Computed values

Within rev-vdW-DF2, HCOOH(ads) → HCO(ads) + OH(ads) on F-covered Ir(211), initial F coverage 12.8 atoms nm⁻² (cell cross-section 1.09 nm^2) (remark: this method missed its lab check on clean surfaces' barriers; the barrier may be too high, as the path starts above the reactants' lowest state; the layer rearranges into a higher form than its reference, and a lower one may exist) is found to have an energy barrier for the surface reaction from the adsorbed initial state of 1.81 eV, a transition-state energy referenced to the vapor-phase reactant of 0.66 eV and a transition-state energy relative to that on the clean surface, both referenced to the gas phase of 1.29 eV.